{"compound": "Sr(IO3)2·H2O", "space_group": "P21/c", "method": "r²SCAN0", "calculated band-gap energy [eV]": 6.50}